First-principles data

| formula | space group | system | theory | remark | result |
|---|---|---|---|---|---|
| GeAsSe | - | sheet | GGA-PBEsol | - | theoretical minimum vertical band gap 1.934 eV |
| MnCoC2O6 | R-3 | -0.75% biaxial strain in the (0001) plane | GGA-PBE | - | (0001) out-of-plane strain 0.731 % |
| Ni2CN | P4/mmm | - | GGA-PBE | - | formation enthalpy 0.84 eV/atom |
| Cd6TeS3Se2 | Cm | -1% biaxial strain in the (001) plane | GGA-PBE | doubtful | hole effective mass mh* harmonically averaged over directions 0.254 m_e |
| LiLu4AlSe8 | F-43m | - | GGA-PBEsol | - | me* 0.27 m_e |
| BaSrRuO4 | I4mm | -4.5% biaxial strain in the (001) plane | GGA-PBEsol | - | (001) out-of-plane strain 2.999 % |
| ZrSO5 | Pnma | - | GGA-PBE | - | formation enthalpy -2.23 eV/atom |
| Ba3C | P63/mcm | - | PBE+D3(BJ) | - | volume 44.6 Å³/atom |
| TiAlO3 | R3c | - | GGA-PBEsol | - | volume 9.4 Å³/atom |
| Si2CGe | R3m | -0.8% biaxial strain in the (0001) plane | GFN1-xTB (tight binding) | - | DOS within ~0.2 eV of EF 0.138 states/eV per atom; strain-induced change in total energy 1.377 meV per atom; mean in-plane normal stress in the tension-positive convention -1.605 GPa |
| ZnBi2SnO6 | R3 | - | r2SCAN meta-GGA | doubtful: it includes the strain energy of another functional's geometry | formation enthalpy -1.56 eV/atom |
| YSc2AlN4 | I4/mmm | - | PET-MAD-S 1.6 (machine-learned potential) | - | elastic stiffness coefficient c44 141.6 GPa |
| TiPdNi2Si4 | Pm | -1% biaxial strain in the (001) plane | PET-OMat-S (machine-learned potential) | - | volume 13.8 Å³/atom |
| ordered Sn0.2Si0.8C | R3m | -1% biaxial strain in the (0001) plane | GGA-PBE | - | cell parameter a 3.161 angstrom; cell parameter along the c axis 39.52 angstrom; mass density 4.239 g/cm3; average nearest-neighbor distance 1.908 angstrom; minimum first-shell distance around Si 1.848 angstrom; largest Si–ligand distance in the first coordination shell 1.930 angstrom |
| CrAu7 | Fm-3m | - | GGA-PBEsol | - | formation enthalpy 0.06 eV/atom |
| Cu2NF | P-4m2 | at 10 GPa | revPBE+D3 | - | DOS within ~0.2 eV of EF 0.304 states/eV per atom; avg. Fermi velocity vF 3.504 10⁵ m/s |